crystal; space group; case; method; remark; CTL (+1/0) referenced to the valence band edge at +1% strain, uniaxial loading along [100] [eV]
N2OSi2; Cmc2_1, orthorhombic; B atom occupying a Si lattice site next to antisite O on the N sublattice (B_Si–O_N), ground-state configuration in each charge state; HSE; "the supercell may bias an open shell's anisotropy; a charge isn't stable at this strain; not checked against measurements"; -0.005